HSE06 gives the (11-20) surface of Ga4AlN2P3 in R3m (3.6 Å film) an ionization potential of 6.33 eV.
r2SCAN predicts that cubic V4SiSe8(001) in #216 (film 5.0 angstroms in thickness) (remark: doubtful) has an ionization potential of 5.07 eV.
HISS+SOC predicts that tetragonal strontium lanthanum tin oxide Sr2La4Sn3O2(101) in #139 (film 4.8 angstroms in thickness) has an ionization potential of 2.18 eV.
r2SCAN gives the (001) surface of RuSeTe in P213 (9.2 Å film) an ionization potential of 4.96 eV.
HSE06+D3 predicts that a sheet of TeO3 in C2/m (3 layers) has an ionization potential of 10.48 eV.
r2SCAN+D3(BJ)-ATM predicts that monoclinic Hg2Zn3Se3Te2(010) in #8 (film 4.2 angstroms in thickness) has an ionization potential of 5.68 eV.
HSE12 gives hexagonal lanthanum yttrium oxide LaYO3(10-11) in #191 (film 16.2 angstroms in thickness) an ionization potential of 5.01 eV.
HSE06 gives tetragonal Ga5PAs4(100) in #119 (film 6.0 angstroms in thickness) an ionization potential of 5.48 eV.
r2SCAN+D4 gives perovskite LuGaO3(100) in #62 (film 8.3 angstroms in thickness) an ionization potential of 6.43 eV.
HSE06 predicts that pyrite-type SiN2(110) (film 7.9 angstroms in thickness) has an ionization potential of 6.21 eV.
HLE16 predicts that orthorhombic In2Ga3AsSb4(010) in #44 (film 8.8 angstroms in thickness) has an ionization potential of 5.71 eV.
HSE06 predicts that monoclinic AuAsTe4(010) in #12 (film 6.3 angstroms in thickness) (remark: doubtful: this k-mesh is coarse for a metal) has an ionization potential of 5.17 eV.
r2SCAN+D3(BJ) gives monoclinic strontium yttrium gold selenide SrYAuSe3(010) in #11 (film 4.1 angstroms in thickness) an ionization potential of 5.23 eV.
rVV10 predicts that the (111) surface of Ba2OsH6 in Fm-3m (13.8 Å film) has an ionization potential of 2.73 eV.
HSE06 gives the (100) surface of MgZn4Se5 in I-4 (9.0 Å film) an ionization potential of 6.30 eV.
r2SCAN gives the (11-20) surface of BaCu2Se2 in P-3m1 (10.4 Å film) an ionization potential of 3.36 eV.
PBEsol gives the (100) surface of RbK2NbO4 in I-42m (14.8 Å film) an ionization potential of 5.05 eV.
HSE06 predicts that tetragonal silver cadmium aluminum sulfide AgCd2AlS4(100) in #121 (film 11.5 angstroms in thickness) has an ionization potential of 6.98 eV.
rVV10 predicts that a two-dimensional crystal of triclinic ReSTe in #2 (3 monolayers) has an ionization potential of 5.11 eV.
PBEsol predicts that tetragonal cesium magnesium tin telluride Cs2MgSnTe4(100) in #121 (film 13.6 angstroms in thickness) has an ionization potential of 5.28 eV.
r2SCAN+D3(BJ)-ATM+SOC predicts that a two-dimensional crystal of rhombohedral indium sulfide InS in #166 (3 monolayers) has an ionization potential of 6.20 eV.
HSEsol predicts that a sheet of BiSF (remark: doubtful) has an ionization potential of 7.64 eV.
LDA predicts that monoclinic Bi3AsSe3(010) in #11 (film 10.5 angstroms in thickness) has an ionization potential of 4.73 eV.
HISS predicts that a neutral S-on-Se antisite (next to 2 Hf and 1 Zr) in a sheet of Hf2ZrS2Se4 (27-atom cell) has an ionization potential of 6.78 eV.